Computed values

InGaZnO4 (amorphous, low density, 4.75 g/cm³), In atom (with a share of the trapped electrons; neighbours O at 2.12, 2.15, 2.18 and 2.32 Å; nearest metal Ga at 2.81 Å; 1.89 Å from the defect) at an O vacancy (charge 0; the missing O was bonded to 1 In and 2 Ga; nearest metals Ga at 1.5 Å, In at 1.9 Å, Ga at 2.7 Å, Zn at 3.2 Å and Zn at 3.3 Å)
functional: DFT (r2SCAN)
remark: not checked against measurements; a learned potential made the glass; with the core hole its sign may differ
In 1s binding energy shift without final-state effects, relative to the In average in the defect-free film: 0.23 eV
In 1s binding energy shift in the initial-state approximation, relative to the same atom without the defect: -0.02 eV